DFT results

Task: estimate the r2SCAN on HSE06 geometries result for Ni on B's site in BN [F-43m] (charge 0, spin 3/2, about Td symmetry, nucleus: Ni with 4 N at 1.79 Å, part of the defect and with the most spin) (remark: not checked against measurements).
Answer: quadrupole coupling eQVzz/h of ⁶¹Ni 0.00 MHz